wurtzite ZnS with 41.7% Mg on the cation sublattice, unstressed, disorder represented by a single Zn<sub>28</sub>Mg<sub>20</sub>S<sub>48</sub> quasirandom cell by r2SCAN+rVV10 -> effective coordination number of Zn 4.0, average bond length of Zn 2.341 Å, effective coordination number of Mg 4.0, average bond length of Mg 2.427 Å, effective coordination number of S 4.0, average bond length of S 2.373 Å